Simulation summary

Q: What does r²SCAN+rVV10 on r²SCAN geometries give for the recoil ejection of SiF from the surface of HF-modified Si(100) (0.8 HF nm⁻² added to the bare p(2×2) buckled-dimer surface) (entire SiF fragment knocked perpendicularly away from the surface, initially held by 3 Si–Si bonds with its Si atom 1.49 Å lower than the highest atom, lateral cell area 1.18 nm², 0 K) (remark: the same calculation in r2SCAN missed its lab check on differences between elements' cohesive energies)?
A: The unrelaxed removal energy of neutral SiF (all atoms fixed) is 6.36 eV.

Q: What does r2SCAN give for the recoil ejection of Si from the surface of bare α-quartz SiO2(0001), closed by siloxane bridges (Si atom 0.63 Å below the topmost atom, with 4 Si-O bonds to the surface, recoil along the outward surface normal, 1.44 nm² cell, 0 K) (remark: not checked against measurements)?
A: The energy cost of removing a neutral silicon atom with all atomic positions fixed is 20.80 eV.

Q: What does HSE06 on r²SCAN geometries give for the recoil ejection of Se from the surface of WSe2 in the monolayer limit (outermost surface Se, 3-fold coordinated to W, kicked straight out along the normal, lateral cell area 1.51 nm², 0 K) (remark: not checked against measurements)?
A: The energy cost of removing a neutral selenium atom with all atomic positions fixed is 5.90 eV.

Q: What does r²SCAN+rVV10 on r²SCAN geometries give for the recoil ejection of O from the surface of rearranged form of bare β-Ga2O3(010) (outermost surface O, 2-fold coordinated to Ga, kicked straight out along the normal, lateral cell area 1.37 nm², 0 K) (remark: not checked against measurements)?
A: The energy cost of removing a neutral oxygen atom with all atomic positions fixed is 6.38 eV.